DFT results

crystal; case; theory; remark; result
near-interfacial V_O defect with one N atom added, a-Al2O3 on a-InGaZnO4; 6.6 Å into the amorphous InGaZnO4 from interface 2; HSE06; "one site in one model; a lower structure may be missing; the defect moves or rebonds away from this site; includes a wider rearrangement of the stack; an unsure charge correction; not checked against measurements"; "passivation reaction energy referenced to N2 molecules, with the Fermi level at mid-gap of amorphous InGaZnO4 (negative = exothermic) -0.35 eV; energy of reaction for passivation from NH3 with 3/2 H2 given off, Fermi energy at midgap of amorphous InGaZnO4 (negative = exothermic) 0.77 eV"
near-interfacial V_O defect with one N atom added, a-Al2O3 on a-InGa3Zn2O8; 0.8 Å into the amorphous InGa3Zn2O8 from interface 2; HISS; "one site in one model; a lower structure may be missing; the passivant doesn't stay bonded at the defect; includes a wider rearrangement of the stack; an unsure charge correction; not checked against measurements"; "passivation reaction energy referenced to N2 molecules, with the Fermi level at mid-gap of amorphous InGa3Zn2O8 (negative = exothermic) 1.29 eV; energy of reaction for passivation from NH3 with 3/2 H2 given off, Fermi energy at midgap of amorphous InGa3Zn2O8 (negative = exothermic) 2.51 eV"